Simulation summary

With hybrid DFT (HSE06), we obtain for La2Ru2SiGe (Imma, orthorhombic) an isotropic aggregate V_P of 4.182 km/s, a polycrystalline shear wave velocity of 2.446 km/s and a Debye temperature from elastic wave velocities of 288.9 K.
Calculations on MoNb6In (Pm-3) with SevenNet-0 (machine-learned potential) yield an isotropic aggregate V_P of 5.085 km/s, a polycrystalline shear wave velocity of 2.373 km/s and a Debye temperature from elastic wave velocities of 301.0 K.